Simulation summary

compound & symmetry & method & modulus of rigidity [GPa] & tensile modulus [GPa] & lateral contraction ratio ν & density [g cm⁻³] & bulk modulus (K) [GPa] & universal anisotropic index \\
\hline
orthorhombic MoCoNi$_{6}$ intermetallic & Amm2 & r2SCAN meta-GGA & 97.1 & 255 & 0.31 & 9.50 & 229 & 1.3 \\